Computed values

Y₂Fe₂Ga₂C in No. 12
functional: DFT (r2SCAN)
magnetic moment: 0.00 μB/atom

Ti₃NbFe₂ in No. 123
functional: DFT (r2SCAN)
magnetic moment: 0.06 μB/atom

MnPd₂As in No. 225
functional: DFT (r2SCAN)
magnetic moment: 1.09 μB/atom

MgAlVO₄ in No. 74
functional: r2SCAN+U
magnetic moment: 0.00 μB/atom

Ni₂Pt₃Zn₄ in No. 12
functional: DFT (r2SCAN)
magnetic moment: 0.00 μB/atom

Am7O12 in R-3
functional: DFT (r2SCAN)
magnetic moment: 2.05 μB/atom

TiTaFeIr in No. 216
functional: DFT (r2SCAN)
magnetic moment: 0.41 μB/atom

Ba₂SrTaO₆ in No. 14
functional: DFT (r2SCAN)
magnetic moment: 0.10 μB/atom

TaCoRuRh in No. 47
functional: DFT (r2SCAN)
magnetic moment: 0.00 μB/atom

PuAlB₄ in No. 55
functional: DFT (r2SCAN)
magnetic moment: 0.00 μB/atom

Ca₅MnPb₃ in No. 193
functional: DFT (r2SCAN)
magnetic moment: 0.00 μB/atom

Ca₂Ag₂F₇ in No. 12
functional: DFT (r2SCAN)
magnetic moment: 0.09 μB/atom

Sr₅Ca₃Mn₇FeO₂₄ in No. 8
functional: r2SCAN+U
magnetic moment: 0.18 μB/atom

Li₃Mn₅Cr₃O₁₆ in No. 8
functional: r2SCAN+U
magnetic moment: 0.67 μB/atom

NiPd₄Al in No. 65
functional: DFT (r2SCAN)
magnetic moment: 0.00 μB/atom

W₂(PO₄)₃ in No. 14
functional: r2SCAN+U
magnetic moment: 0.00 μB/atom

C₁₀H₁₅CuN₃O₄ in No. 2
functional: r2SCAN+rVV10
magnetic moment: 0.00 μB/atom

Fr₂NiVS₄ in No. 70
functional: r2SCAN+rVV10
magnetic moment: 0.00 μB/atom

ZrNb₂Ru₃ in No. 65
functional: DFT (r2SCAN)
magnetic moment: 0.14 μB/atom

CdNi₂F₆ in No. 136
functional: r2SCAN+U
magnetic moment: 0.00 μB/atom

Mn₃Pt₄Zn in No. 47
functional: DFT (r2SCAN)
magnetic moment: 0.60 μB/atom

LiYCoF₆ in No. 102
functional: r2SCAN+U
magnetic moment: 0.33 μB/atom

Ba₆Tc₃O₁₄ in No. 143
functional: DFT (r2SCAN)
magnetic moment: 0.22 μB/atom

SrCaLa2Ni in P4/mmm
functional: DFT (r2SCAN)
magnetic moment: 0.00 μB/atom